DFT results

La8O8Te3Se (P4/mmm) / DFT-r2SCAN / K<sub>0</sub>: 72 GPa
orthorhombic Zr<sub>2</sub>Ir<sub>3</sub>Al<sub>9</sub> (Cmcm) / DFT-r2SCAN / K<sub>0</sub>: 160 GPa
hexagonal TiP (P6<sub>3</sub>/mmc) / DFT-r2SCAN / K<sub>0</sub>: 146 GPa
ZnTiO3 (P-1) / DFT-r2SCAN / K<sub>0</sub>: 65 GPa
Sr4Ti3Nb2O15 (R-3m) / DFT-r2SCAN / K<sub>0</sub>: 194 GPa
tetragonal ScCrPd<sub>6</sub> (P4/mmm) / DFT-r2SCAN / K<sub>0</sub>: 161 GPa
ZrAu2Zn (Fm-3m) / DFT-r2SCAN / K<sub>0</sub>: 146 GPa
Ba2Mg16Zn (R3m) / DFT-r2SCAN / K<sub>0</sub>: 33 GPa